Simulation summary

[ωB97X-D3(BJ)] gaseous Zr(OMe)4(NCMe)⁺, doublet, cation of: (acetonitrile)tetramethoxozirconium: maximum Hirshfeld α − β electron population of a single OMe ligand = 0.95, Hirshfeld spin density on the acetonitrile ligand = 0.00